Task: estimate the PBE0-D3(BJ) result for the gas-phase reaction Ni(C2H4)(CO)3 → Ni(C2H4)(CO)2 + CO.
Answer: Ni-C distance to the leaving ligand in the reactant 1.814 Å, total Wiberg-Mayer bond order to the leaving ligand 0.61, relaxed force constant of the bond that breaks 199 N/m, Bader charge on the leaving ligand in the reactant -0.15 e and electronic dissociation energy to unrelaxed fragments 141 kJ/mol